[PW6B95-D3(BJ)//ωB97X-D3(BJ)] reactant adduct in the vapor-phase ligand-exchange step TiHCl3 + BH3 → TiH2Cl2 + BH2Cl, in the singlet electronic state (remark: not checked against measurements): enthalpy relative to the separated reactants at 298 K = -194.5 kJ/mol
[harmonic transition-state theory on optB88-vdW//rev-vdW-DF2] reaction Al(C2H5)2(Cp)* → Al(C2H5)2* + (Cp)* on Al/Cu-terminated η2-CuAl(001) (axes b < c < a) (remark: the same calculation in rev-vdW-DF2 missed its lab check on barriers; an adsorbate's ring lies on the surface, and has nearly left its metal): lg(k_fwd/s⁻¹) at 200 °C = 9.8, lg(k_fwd/s⁻¹) at 300 °C = 10.4, lg(k_fwd/s⁻¹) at 400 °C = 10.9
[rev-vdW-DF2//r2SCAN+rVV10] clean InN(000-1)-2×2 with In adatoms, reaction GaCl(g) → GaCl* (adsorption of a growth species), 1.30 nm² cell (remark: not checked against measurements; a bond of the slab itself opens): E_ad (< 0 for a bound adsorbate) = -2.79 eV
[LAK on r2SCAN geometries] low-density amorphous structure of InGaZnO4 at 4.75 grams per cubic centimetre, O atom (bonded to 1 In, 1 Ga and 1 Zn; to 2 In, 1 Ga and 1 Zn without the defect; 2.95 Å from the defect) at an O vacancy (charge +2; the missing O was bonded to 1 In, 1 Ga and 2 Zn; nearest metals Zn at 1.9 Å, Ga at 2.2 Å, In at 2.6 Å, Zn at 2.7 Å and Zn at 3.0 Å) (remark: such values missed their lab check; a learned potential made the glass; includes a lasting rearrangement of the glass): oxygen-17 quadrupolar coupling C_Q = 3.84 MHz
[r2SCAN+rVV10] H/3C-SiC(001)-2×1, reaction NH2(g) + H* → NH3(g) (abstraction by a radical) at a surface Si atom, slab model with a 1.52 nm² lateral cell: transition-state interatomic distance of the N–H bond made in the reaction = 1.71 Å, transition-state interatomic distance of the Si–H bond broken in the reaction = 1.54 Å, lower limit of the transition-state imaginary frequency = 277 cm⁻¹
[DD-RSH-CAM] luzonite Ga3AlAs4 in P-43m, O_i center, ordered phase of the alloy (remark: a lower state may be missing; this method missed its lab check): most positive stable charge = 0.00 e, lowest thermodynamically stable charge state = -2 e
[r2SCAN on HSE06 geometries] MgO in Fm-3m, Na on Mg's site next to Na on Mg's site, charge -1, spin 1/2, about C2v symmetry, nucleus: O with 4 Mg at 2.00 to 2.07 Å and 2 Na at 2.21 Å, 3.37 Å from the atom with the most spin (remark: HSE06, which gave the structure, may spread the hole too far; in a test radical the isotropic part was over 25% off the all-electron value): a_iso(¹⁷O) = -6.74 MHz, axial component of the ¹⁷O hyperfine tensor, (A∥ − A_iso)/2 = -10.2 MHz
[r2SCAN with HSE06 band edges] bromellite (BeO), Ir_Be center (remark: spin-orbit coupling matters here, and is left out; less sure for a partly filled d or f shell; an unsure finite-size correction; the host's gap may be too narrow): (3-/5-) CTL above the VBM = 8.49 eV, (3-/5-) CTL below the CBM = 1.08 eV
[HSE06 ΔSCF on r2SCAN geometries] monoclinic HfO2, Si_Hf-Y_Hf associate, charge -1, atom: Si with 4 O at 1.64 to 1.71 Å, part of the defect (remark: such values missed their lab check; the frozen core may make Si's shifts 10 to 20% too large): Si 2p core-level shift with respect to Si_Hf in the 0 charge state = -0.29 eV
[rev-vdW-DF2] reaction SiF4* → SiF3* + F* on Ru/Si-terminated CsCl-type RuSi(110) precovered with 12.3 F per nm², slab area 0.97 × 10⁻¹⁴ cm² per cell (remark: this method missed its lab check on clean surfaces' barriers; the layer has a lower arrangement that the search missed; the surface itself rearranges; counts from the reactant's rearranged layer; may include a further rebuilding of the surface; it binds differently on the clean surface): difference in gas-referenced transition-state energy between the covered and clean surfaces (covered − clean) = 1.07 eV
[hybrid DFT (HSE06)] diamond cubic Si, complex of a substitutional Au atom and a vanadium interstitial defect, charge 0, spin 1, about C3v symmetry, nucleus: Si with 4 Si at 2.33 to 2.36 Å, 4.79 Å from the atom with the most spin, mean of 3 alike (remark: the isotropic part lacks core polarization): ²⁹Si isotropic hyperfine coupling constant = -14.4 MHz, ²⁹Si anisotropic HFCC A_aniso (A∥ = A_iso + 2A_aniso) = -0.42 MHz
[RPBE at r2SCAN's lattice] wurtzite ZnO in P6_3mc, In_Zn-N_O associate, charge 0, C3v symmetry, local vibrational mode: the 2nd highest of 2, 2-fold degenerate (remark: its lab check passed, but had no case like this): harmonic frequency = 619 cm⁻¹